a-InGaZnO4 (low density, 5.53 g/cc), Ga atom (neighbours O at 1.86, 1.94, 2.02 and 2.07 Å; H at 1.61 Å; nearest metal Ga at 2.76 Å; 1.61 Å from the defect) at interstitial H (charge -1; as H on metal; nearest metals Ga at 1.6 Å, Zn at 1.7 Å, Ga at 3.1 Å, Ga at 3.1 Å and Ga at 3.1 Å) by r2SCAN (remark: not checked against measurements; a learned potential made the glass; usually not the lowest form at this charge; without the cell's charged background, about 0.2 eV higher per unit of positive charge; with the core hole its sign may differ) → Ga 1s BE shift (initial state only) vs. mean Ga BE of the defect-free film 0.11 eV, Ga 1s BE shift (initial state only, same atom, defective minus pristine) 0.24 eV